Simulation summary

Sr₂InAs₂ [Cc, No. 9] by r2SCAN => density of states within about 0.4 eV of the Fermi level 0.238 states/eV per atom
Ti2GaC MAX phase [P63/mmc], Ru substituting for Ti, 1 in 16 by r2SCAN => density of states within about 0.4 eV of the Fermi level 0.420 states/eV per atom